DFT results

SevenNet-l3i5 (machine-learned potential) run on Al3Pd7 (space group C2/m, #12), biaxial ε∥ = -0.8%, (010) plane finished: total energy per atom referenced to zero strain = 0.929 meV per atom, ⟨σ∥⟩ (tension positive) = -1.274 GPa